CuGeNS (space group No. 186) was studied in LDA, where its ΔEf equals 0.57 eV/atom.
Within r²SCAN+SOC, Ga7P5Sb2 (space group R3m) (remark: doubtful: it includes the strain energy of another functional's geometry) is found to have a ΔEf of -0.37 eV/atom.
InAsO3 (space group No. 160) was studied in TM, where its ΔEf equals -1.46 eV/atom.
Within HSE06, RuTi2 (space group No. 164) is found to have a ΔEf of -0.65 eV/atom.
Within r2SCAN, InGa5Sb6 (space group P3m1) is found to have a ΔEf of -0.21 eV/atom.
GaCu2Si (space group No. 123) was studied in SCAN+rVV10 (remark: doubtful: it includes the strain energy of another functional's geometry), where its ΔEf equals 0.10 eV/atom.
Sn3Ag2 (space group No. 164) was studied in RPA@r²SCAN, where its ΔEf equals 0.15 eV/atom.
InAg2Ba2 (space group No. 71) was studied in PET-MAD-S 1.6 (machine-learned potential), where its ΔEf equals -0.40 eV/atom.
Sc2SnSe4 (space group No. 166) was studied in r2SCAN (remark: doubtful: it includes the strain energy of another functional's geometry), where its ΔEf equals -1.45 eV/atom.
Within r²SCAN+SOC, W3Te (space group Pm-3n) is found to have a ΔEf of 0.91 eV/atom.
Mo4W2TaTi (space group No. 123) was studied in HSE06 (remark: doubtful: it includes the strain energy of another functional's geometry), where its ΔEf equals -0.13 eV/atom.
Within HSE06, CsRb2AgF4 (space group Imm2) is found to have a ΔEf of -2.28 eV/atom.